First-principles data

Q: What does rev-vdW-DF2//r2SCAN+rVV10 give for the reaction N-H* + HfCl4 → N-HfCl3* + HCl at a full inhibitor layer of 2,2,6,6-tetramethyl-3,5-heptanedione (enol) (bound by Hthd + NH2* → C11H19O2* + NH3; 1.7 per nm²) on a-Si<sub>3</sub>N<sub>4</sub> with 4.3 NH<sub>2</sub>/nm² and 4.3 NH/nm² (1.16 nm² supercell) (remark: not checked against measurements; its edge-sharing tetrahedra may be unusually reactive; one patch of a glass that a learned potential made; the slab has a lower form)?
A: The ΔE, separated reactants → separated products is 1.35 eV.

Task: estimate the RPBE//r2SCAN+rVV10 result for the reaction O-H* + O-Hf(MeCp)2(OMe)* → (O)2Hf(MeCp)2* + MeOH (later ligand exchange; following O-H* + Hf(MeCp)2Me(OMe) → O-Hf(MeCp)2(OMe)* + CH4; the grafted Hf is bonded to one O of the surface) on hydroxylated monoclinic HfO2(-111), with 2.3 terminal OH and 2.3 bridging OH per nm² (1.31 nm² cell) (remark: not checked against measurements; other bonds change too).
Answer: reaction energy with products at infinite separation 1.17 eV, surface reaction energy excluding product desorption 1.34 eV and desorption energy of the gaseous product -0.17 eV

Q: What does r2SCAN+rVV10//rev-vdW-DF2 give for *CH<sub>3</sub>N → *CH<sub>3</sub> + *N on the Co/Si-terminated CoSi(100) facet (remark: not checked against measurements; the energy of spin polarization is rev-vdW-DF2's; the slab's lower magnetic state isn't used)?
A: The energy change of the surface reaction, each species adsorbed on its own is 0.12 eV.

Task: estimate the RPBE//rev-vdW-DF2 result for the fragmentation Ta(CH<sub>3</sub>O)(NH<sub>3</sub>)(a) → Ta(NH<sub>3</sub>)(a) + CH<sub>3</sub>O(a) on (10-11)-oriented ε-TaN with nitrogen termination (remark: this method puts whole depositions too far uphill).
Answer: energy change of the surface reaction, each species adsorbed on its own 0.37 eV

Q: What does ωB97M-V//r2SCAN+rVV10 give for the reaction H(g) + F* → HF(g) (abstraction by a radical) at a surface Si atom at a step's edge on stepped 4H-SiC(000-1) surface with bilayer steps, H-terminated except at the reaction site (H* on an Si next to the site, 2.62 nm² cell) (remark: not checked against measurements)?
A: The energy of reaction between isolated reactants and isolated products is 0.89 eV.

Q: What does ωB97M-V//r2SCAN+rVV10 give for the reaction Si3H8 → SiH2(SiH3)* + SiH3* (opening one of the surface's Si-O bonds) on dehydrated amorphous SiO<sub>2</sub> with 1.4 free OH groups per nm² and strained, exposed Si atoms (1.45 nm² supercell) (remark: not checked against measurements; one patch of a glass that a learned potential made; the slab has a lower form)?
A: The energy of the adsorbed products relative to the separated reactants is -1.47 eV.

Task: estimate the r2SCAN+rVV10 result for the reaction BuPO3H2 → C4H10O3P* + H* (by C-H scission; BuPO3H2 = butylphosphonic acid) on clean Pt(111) surface (1.07 nm² supercell) (remark: not checked against measurements; its electronic state is in doubt).
Answer: energy of the adsorbed products relative to the separated reactants -1.65 eV

Task: estimate the HSE06-D3(BJ)//r2SCAN+rVV10 result for the reaction I* + H* → HI(g) (recombinative desorption) at the two atoms of one dimer (Ge-I and Ge-H) on otherwise clean Si(001)-2×1 (2.36 nm² cell) (remark: not checked against measurements).
Answer: reaction energy with products at infinite separation 2.38 eV, surface reaction energy excluding product desorption 1.70 eV and desorption energy of the gaseous product 0.68 eV

Q: What does rev-vdW-DF2 give for the surface reaction CuO(ads) → Cu(ads) + O(ads) on Cu(111) (remark: this method puts whole depositions too far uphill)?
A: The energy change of the surface reaction, each species adsorbed on its own is -0.11 eV.

Q: What does optB88-vdW//rev-vdW-DF2 give for CH<sub>3</sub>CHCH<sub>2</sub>(ads) → CH<sub>2</sub>CHCH<sub>2</sub>(ads) + H(ads) on Si-terminated IrSi(011) (axes b < a < c) (remark: not checked against measurements)?
A: The energy change of the surface reaction, each species adsorbed on its own is -0.06 eV.

Task: estimate the RPBE//rev-vdW-DF2 result for the reaction AlCl* → Al* + Cl* on W(110) (remark: this method puts whole depositions too far uphill).
Answer: energy change of the surface reaction, each species adsorbed on its own 0.25 eV

Q: What does HSE06-D3(BJ)//r2SCAN+rVV10 give for the reaction Cl* + H* → HCl(g) (recombinative desorption) at the two atoms of one dimer (Si-Cl and Ge-H) on hydrogen-covered Si<sub>0.75</sub>Ge<sub>0.25</sub> (001) surface with 2×1 periodicity, apart from the reaction site, with in-plane lattice constrained to silicon (ε = −1.0%) (2.36 nm² surface cell) (remark: not checked against measurements; one random arrangement of the alloy)?
A: The reaction energy with products at infinite separation is 2.62 eV.

Q: What does RPBE//rev-vdW-DF2 give for the surface reaction cyclo[CH(CH<sub>2</sub>CH<sub>3</sub>)CH<sub>2</sub>CH<sub>2</sub>CH<sub>2</sub>CH<sub>2</sub>](ads) → cyclo[C(CH<sub>2</sub>CH<sub>3</sub>)CH<sub>2</sub>CH<sub>2</sub>CH<sub>2</sub>CH<sub>2</sub>](ads) + H(ads) on NiAl(110) with mixed Al/Ni termination (remark: not checked against measurements)?
A: The energy change of the surface reaction, each species adsorbed on its own is 1.25 eV.

Q: What does optB88-vdW//rev-vdW-DF2 give for the reaction Al(acac)* → Al* + acac* on Rh(211) (acac: acetylacetonate) (remark: this method puts whole depositions too far uphill)?
A: The energy change of the surface reaction, each species adsorbed on its own is 0.82 eV.

Q: What does RPBE//rev-vdW-DF2 give for the splitting of SiF<sub>3</sub>CH<sub>3</sub>* into CH<sub>3</sub>* and SiF<sub>3</sub>* on the NiSi<sub>2</sub>(111) surface with silicon as the outermost layer (remark: not checked against measurements)?
A: The energy change of the surface reaction, each species adsorbed on its own is -0.31 eV.

Q: What does r2SCAN+rVV10 give for the reaction As (second layer) + Ge (top layer) → As (top layer) + Ge (second layer) (direct exchange between the top two layers; the two bonded atoms swap places directly, with no adatom or vacancy to help) on clean Ge(001)-2×1 (2.56 nm² cell) (remark: not checked against measurements)?
A: The E<sub>rxn</sub> is -0.52 eV.

Task: estimate the r2SCAN+rVV10//rev-vdW-DF2 result for (CH<sub>3</sub>)<sub>3</sub>CNH<sub>2</sub>* + O* -> CH<sub>3</sub>C(CH<sub>2</sub>)(CH<sub>3</sub>)NH<sub>2</sub>* + OH* on Mo (110) (remark: not checked against measurements).
Answer: energy change of the surface reaction, each species adsorbed on its own 0.52 eV

Q: What does r2SCAN+rVV10 give for the reaction O-H* + HfCp(NMe2)3 → O-Hf(C5H5)(NMe2)2* + HNMe2 (HfCp(NMe2)3 = (cyclopentadienyl)tris(dimethylamido)hafnium) on amorphous Si<sub>2</sub>N<sub>2</sub>O with surface coverages of 1.7 nm⁻² for NH<sub>2</sub>, 3.4 nm⁻² for OH and 3.4 nm⁻² for NH (1.18 nm² supercell) (remark: not checked against measurements; its edge-sharing tetrahedra may be unusually reactive; one patch of a glass that a learned potential made; the slab has a lower form)?
A: The energy of the adsorbed products relative to the separated reactants is -1.96 eV, the ΔE, separated reactants → separated products is -1.54 eV and the desorption energy of the gaseous by-product is 0.43 eV.

Task: estimate the r2SCAN+rVV10 result for the reaction Si-CH3 + H2O → Si-OH + CH4 of one molecule with one Si-CH3 bond in organosilicate glass (SiCOH) with CH3/Si = 1 (Si<sub>22</sub>C<sub>22</sub>O<sub>33</sub>H<sub>66</sub> model) (one bond chosen as representative, 1.84 Å long, coordination 3 O + 1 C at the attacked Si and 3 H + 1 Si at the leaving C, angles to the bond at that C 109°, 111°, 113°) (remark: this method missed its lab check on reaction energies; the glass is a bond-switching model).
Answer: reaction energy (relative to the gas-phase molecule and pristine glass, by-product in the gas phase, negative if exothermic) -1.19 eV

Task: estimate the RPBE//rev-vdW-DF2 result for the reaction MoO2* → MoO* + O* on Mo/Si-terminated tetragonal MoSi2(110) (remark: this method puts whole depositions too far uphill).
Answer: energy change of the surface reaction, each species adsorbed on its own 0.95 eV

Task: estimate the r2SCAN+rVV10 result for the reaction Hf(NEtMe)4 → HfC12H32N4(H)* (in which the surface's O-H bond parts, with what it took from the surface in brackets; Hf(NEtMe)4 = tetrakis(ethylmethylamido)hafnium) on OH-terminated amorphous Al<sub>2</sub>O<sub>3</sub> (7.2 OH nm⁻²) (2.22 nm² supercell) (remark: not checked against measurements; one patch of a glass that a learned potential made; the slab has a lower form).
Answer: energy of the adsorbed products relative to the separated reactants -2.46 eV

Task: estimate the r2SCAN+rVV10//rev-vdW-DF2 result for the surface reaction cyclo[CH(SiH)CHCHCHCH](ads) → cyclo[CH(Si)CHCHCHCH](ads) + H(ads) on NiSi(111) with mixed Ni/Si termination (remark: not checked against measurements).
Answer: energy change of the surface reaction, each species adsorbed on its own -0.78 eV

Q: What does rev-vdW-DF2 give for the reaction ZrCl2* → ZrCl* + Cl* on Si-terminated ZrSi2(021) (axes c < a < b) (remark: this method puts whole depositions too far uphill)?
A: The energy change of the surface reaction, each species adsorbed on its own is 0.06 eV.

Task: estimate the RPBE//rev-vdW-DF2 result for the decomposition of adsorbed MoO(NH<sub>3</sub>)Cl<sub>3</sub> to adsorbed MoOCl<sub>3</sub> and NH<sub>3</sub> over the Mo/N-terminated (001) surface of β-Mo<sub>2</sub>N (remark: this method puts whole depositions too far uphill; the program warned about an electronic state).
Answer: energy change of the surface reaction, each species adsorbed on its own -0.03 eV

Task: estimate the rev-vdW-DF2//r2SCAN+rVV10 result for the reaction Cl* + H* → HCl(g) (recombinative desorption) at two top atoms that surface each other across a trough (Si-Cl and Si-H) on otherwise H-terminated Si(110) (1.25 nm² surface cell) (remark: not checked against measurements).
Answer: reaction energy with products at infinite separation 3.07 eV, surface reaction energy excluding product desorption 2.83 eV and desorption energy of the gaseous product 0.24 eV

Task: estimate the r2SCAN+rVV10 result for the etch step HBr(g) → Br (on 3 Ta) + H (on 3 Ta) (HBr breaking its H-Br bond) on clean Ta(110) surface (1.23 nm² surface cell) (remark: not checked against measurements).
Answer: energy change from the separated reactants to the product -4.01 eV

Task: estimate the rev-vdW-DF2//r2SCAN+rVV10 result for the reaction O-[C5H13O2Si]* + Hf(NMe2)4 → O-Hf(NMe2)3* + [C5H13O2Si]NMe2 (Hf(NMe2)4 = tetrakis(dimethylamido)hafnium) at a full inhibitor layer of trimethoxy(propyl)silane (bound by Si(nPr)(OMe)3 + H* → SiC5H13O2* + CH4O; 2.0 per nm²) on amorphous TiO2 with 4.1 OH per nm² (1.46 nm² cell) (remark: not checked against measurements; one patch of a glass that a learned potential made; the separated products may be too high).
Answer: ΔE, separated reactants → separated products -0.35 eV

Task: estimate the optB88-vdW//rev-vdW-DF2 result for the elementary step *SiCl<sub>2</sub>N(C(CH<sub>3</sub>)(NCH(CH<sub>3</sub>)<sub>2</sub>))(CH(CH<sub>3</sub>)<sub>2</sub>) → *SiClN(C(CH<sub>3</sub>)(NCH(CH<sub>3</sub>)<sub>2</sub>))(CH(CH<sub>3</sub>)<sub>2</sub>) + *Cl on the Co/Si termination of CoSi<sub>2</sub>(110) (remark: not checked against measurements).
Answer: energy change of the surface reaction, each species adsorbed on its own -0.20 eV

Q: What does optB88-vdW//rev-vdW-DF2 give for the reaction Ti(CH3)Cl* → TiCl* + CH3* on N/Ti-terminated TiN(100) (remark: this method puts whole depositions too far uphill)?
A: The energy change of the surface reaction, each species adsorbed on its own is 1.40 eV.

Task: estimate the RPBE//rev-vdW-DF2 result for the SiFI3* ⟶ SiFI2* + I* dissociation on the mixed Ru/Si-terminated (110) facet of RuSi (CsCl type) (remark: not checked against measurements).
Answer: energy change of the surface reaction, each species adsorbed on its own -1.80 eV

Task: estimate the optB88-vdW//rev-vdW-DF2 result for the dissociation step *HCOOH → *HCO + *OH on the (111) facet of Ir (remark: not checked against measurements).
Answer: energy change of the surface reaction, each species adsorbed on its own 0.12 eV

Q: What does ωB97M-V//r2SCAN+rVV10 give for the reaction [C4H8O]H* + Ru(EtCp)2 → [C4H8O]Ru(EtCp)* + EtCpH (Ru(EtCp)2 = bis(ethylcyclopentadienyl)ruthenium) at a full inhibitor layer of butanal (bound by butanal + H* → C4H9O*; 3.0 per nm²), less one molecule per cell, on m-ZrO<sub>2</sub>(-111) hydroxylated with 4.5 bridging OH nm⁻² (1.33 nm² supercell) (remark: not checked against measurements; the separated products may be too high)?
A: The ΔE, separated reactants → separated products is 1.83 eV.